Calculations on BeGa2O4 (I-42d) with r2SCANh yield a net magnetic moment of 0.00 μB per atom.
Calculations on monoclinic Cs2Ni2O3 (#12) with hybrid DFT (HSE06) yield a net magnetic moment of 0.00 μB per atom.